First-principles data

We ran HSE06 on Si on Hf's site near the interface of monoclinic HfO2(001) on amorphous SiO2 (3.9 Å into the monoclinic HfO2 from interface 1, at a site bonded to 7 O) (remark: one site in one model; a metastable level; includes a wider rearrangement of the stack; involves a charge at which the stack's own anions bond to each other; this method missed its lab check) and found that its transition level above valence band of monoclinic HfO2 (+2/+1) is 1.74 eV, its transition level below conduction band of monoclinic HfO2 (+2/+1) is 3.94 eV, its transition level above valence band of amorphous SiO2 (+2/+1) is 2.30 eV and its transition level below conduction band of amorphous SiO2 (+2/+1) is 5.18 eV.